When the (0001) surface of NaRaP [P63/mmc] is calculated with DFT (r2SCAN), the ionization energy is 1.91 eV. When Th2BC [Cmcm] is calculated with DFT (r2SCAN), the density is 10.59 g/cm³, the energy above competing phases is 138 meV/atom and the cohesive energy is 6.71 eV/atom.